Simulation summary

Task: estimate the DFT (PBEsol) result for the band of the Si-O stretch of OH bonded to Hf and Si (one mode per cell) at the reacting site after the step O-HfI3* + H → O-HfI2* + HI (earlier: HfI4 binds at O-H and loses I as HI) on (101) surface of α-cristobalite SiO2 with 4.9 Q³ silanols/nm² (1.6 nm² cell) (remark: not checked against measurements; the product may have lower forms; less sure, as it couples to atoms that were held).
Answer: IR band intensity per simulation cell (electric field along the surface normal) 40 km/mol

Task: estimate the r2SCAN+rVV10 result for the band of the bend of SiH bonded to Ge and two Si (mixed with the bend of SiH bonded to three Si; 2 modes per cell) at the reacting site after the step SiHCl3(g) → SiHCl2* + Cl* (at two bonded surface atoms (bare Ge and bare Ge)) on H/Si(110) (H-capped everywhere but the reacting site) (1.3 nm² cell) (remark: not checked against measurements; the product may have lower forms).
Answer: IR band intensity per simulation cell (electric field along the surface normal) 0.1 km/mol